First-principles data

At the r2SCAN level, Al3AuPdNiZr3 (P-6, hexagonal) shows a 450 nm reflectance of 51 %, a 550 nm reflectance of 53 %, a 633 nm reflectance of 54 % and a 650 nm reflectance of 55 %.